Simulation summary

Q: What does DFT-r2SCAN give for Ti$_{5}$Nb$_{5}$Mo$_{2}$ (space group C2/m, monoclinic)?
A: The total magnetic moment per atom is 0.00 μB/atom.